Simulation summary

bilayer of α-In2Se3-type In2S3 (fourfold side down) on α-In2Se3-type In2S3 (fourfold side up) in AcBbA AbBcA stacking, biaxial strain ε = +2%, site order: bottom to top, uppercase = anion; DFT (LDA) (remark: not checked against measurements; a layer's own planes slip at some shifts, so it may keep its form only by symmetry); relative energy (AcBbA BcCaB stacking taken as zero) 89.99 meV per unit cell; spacing of the atomic planes bounding the van der Waals gap 3.693 Å